First-principles data

ordered Ge0.125Si0.875 (Pm), neutral Ge-on-Si antisite (Ge_Si) (site 1 of 7), 32-atom cell, Ge-rich growth conditions / SevenNet-0 (machine-learned potential) / defect formation enthalpy ΔH_f -0.03 eV
Cd2Zn2S3Se (P3m1), neutral Cd vacancy defect (Vac_Cd) (next to 1 S and 3 Se), 32-atom supercell, referenced to the pure elements / PW91 (remark: doubtful: it includes the strain energy of another functional's geometry) / defect formation enthalpy ΔH_f 2.13 eV
Si2CGe (P6_3mc), neutral Si vacancy defect (Vac_Si) (3-fold site), 32-atom supercell, referenced to the pure elements / PET-MAD-S 1.6 (machine-learned potential) / defect formation enthalpy ΔH_f 0.18 eV
Al3FeCo2Ni2 (I4mm), neutral Co-on-Al antisite (Co_Al) (site 1 of 3), 32-atom supercell, referenced to the pure elements / PET-OMat-S (machine-learned potential) / defect formation enthalpy ΔH_f 1.48 eV
Ge3N4 (germanium nitride) (I-43d), neutral F interstitial (F_i), 28-atom cell, N-rich growth conditions / RPBE (remark: doubtful: it includes the strain energy of another functional's geometry) / defect formation enthalpy ΔH_f 1.41 eV
Hf2ZrTiO8 (I-42m), neutral O vacancy (3-fold site), 24-atom cell, from the pure elements / LAK (remark: doubtful: it includes the strain energy of another functional's geometry) / defect formation enthalpy ΔH_f 6.42 eV
ordered Sn0.5Ge0.5O (P4/nmm), neutral Sn-on-Ge antisite (Sn_Ge), 32-atom supercell, referenced to the pure elements / PET-OMat-S (machine-learned potential) (remark: doubtful: it includes the strain energy of another functional's geometry) / defect formation enthalpy ΔH_f -0.45 eV
SrCaCu2O4 (P4/mmm), neutral O vacancy, 32-atom cell, from the pure elements / PBE+D3(BJ) (remark: doubtful: it includes the strain energy of another functional's geometry) / defect formation enthalpy ΔH_f 2.57 eV
In3Al3N4P2 (P3m1), neutral In vacancy defect (Vac_In) (site 2 of 3), 36-atom supercell, referenced to the pure elements / PBE+D3 / defect formation enthalpy ΔH_f -0.61 eV
NiPS3 (nickel phosphorus trisulfide) (C2/m), neutral S vacancy defect (Vac_S) (site 1 of 2), 30-atom supercell, referenced to the pure elements / PET-OMat-S (machine-learned potential) (remark: doubtful: it includes the strain energy of another functional's geometry) / defect formation enthalpy ΔH_f 0.52 eV
L12 Mg3In (Pm-3m), neutral In vacancy, 32-atom cell, In-rich / MACE-MPA-0 (machine-learned potential) / defect formation enthalpy ΔH_f 1.12 eV
Mo2SBr2 (Cmcm), neutral Br-on-S antisite (Br_S) (6-fold site), 30-atom supercell, referenced to the pure elements / r2SCAN+SOC (remark: doubtful: it includes the strain energy of another functional's geometry) / defect formation enthalpy ΔH_f 3.15 eV
InN (indium nitride) (F-43m), neutral interstitial In (In_i), 32-atom cell, N-rich growth conditions / GGA-PBEsol (remark: doubtful) / defect formation enthalpy ΔH_f 6.17 eV
Sb2SSeI2 (Pmn2_1), neutral S vacancy defect (Vac_S), 24-atom supercell, referenced to the pure elements / PBE+D3(BJ) / defect formation enthalpy ΔH_f 1.58 eV
MgAl2S2Se2 (I4_1md), neutral interstitial Se (Se_i), 28-atom supercell, referenced to the pure elements / MACE-MPA-0+D3(BJ) (machine-learned potential) / defect formation enthalpy ΔH_f 1.97 eV
BAlSb2 (R3m), neutral Cu interstitial (Cu_i), 28-atom supercell, referenced to the pure elements / GGA-PBEsol (remark: doubtful: it includes the strain energy of another functional's geometry) / defect formation enthalpy ΔH_f 1.13 eV
C15 ZrMo2 (Fd-3m), neutral Zr vacancy defect (Vac_Zr), 24-atom cell, Zr-rich growth conditions / r2SCAN meta-GGA / defect formation enthalpy ΔH_f 5.75 eV
TaTi3Si2Ge2 (Pmmm), neutral Ti vacancy defect (Vac_Ti) (site 1 of 3), 32-atom supercell, referenced to the pure elements / GGA-PBE / defect formation enthalpy ΔH_f 1.59 eV
HfO2 (P42/nmc), neutral O vacancy, 24-atom cell, Hf-rich / PET-OMat-S (machine-learned potential) / defect formation enthalpy ΔH_f 0.94 eV
ordered ZrS1.5Te0.5 (P3m1), neutral Te vacancy defect (Vac_Te), 24-atom supercell, referenced to the pure elements / PET-OMat-S (machine-learned potential) (remark: doubtful: it includes the strain energy of another functional's geometry) / defect formation enthalpy ΔH_f 1.01 eV
NbAl12 (Im-3), neutral B interstitial (B_i), 26-atom cell, Al-rich growth conditions / GGA-PBE (remark: doubtful: it includes the strain energy of another functional's geometry) / defect formation enthalpy ΔH_f 0.53 eV
Ti3CN2 (P-3m1), neutral B interstitial (B_i), 24-atom supercell, referenced to the pure elements / r2SCAN meta-GGA (remark: doubtful: it includes the strain energy of another functional's geometry) / defect formation enthalpy ΔH_f 3.64 eV
β-Nb2N (P-31m), neutral N vacancy (site 2 of 2), 27-atom cell, N-rich / GGA-PBE / defect formation enthalpy ΔH_f 3.75 eV
ordered Ga0.5Al0.5Sb (R3m), neutral Sb vacancy defect (Vac_Sb) (next to 1 Al and 3 Ga), 28-atom supercell, referenced to the pure elements / GGA-PBEsol (remark: doubtful) / defect formation enthalpy ΔH_f 2.94 eV